formula, system, method, remark, result
a shorted capacitor of polar (Pca21) HfO2 (111) between Ru(0001) electrodes, "6 cation planes thick, hcp Ru strained to fit the film, abrupt single-domain model, polarization counted from cubic fluorite, with 1/2 O removed and 1/2 F added for each outermost cation at its top interface, polarized toward the top interface", LDA on r2SCAN+rVV10 geometries, not checked against measurements; includes any change in the interface's reconstruction, "energy change from the stoichiometric interface (relative to O2 and F2 at 0 K, uncorrected) -0.04 eV per O replaced"
amorphous In-Ga-O with In:Ga = 1:1, "O atom (neighbours Ga at 1.88 Å (which has 4 O), Ga at 1.91 Å (5 O), In at 2.16 Å (5 O)), pristine, quenched model 5, 1 eV broadening, energies calibrated against the measured ZnO peak", LAK with a full core hole on r2SCAN geometries, such values missed their lab check; a learned potential made the glass, onset of the O K-edge absorption (where the cross-section reaches 0.25 Mb) 532.33 eV; centroid of the O K-edge absorption (over 528 to 548 eV) 538.59 eV; peak energy of the O K-edge absorption (1st of 4 peaks) 534.2 eV; peak energy of the O K-edge absorption (2nd of 4 peaks) 538.0 eV; peak energy of the O K-edge absorption (3rd of 4 peaks) 539.6 eV; peak energy of the O K-edge absorption (4th of 4 peaks) 541.4 eV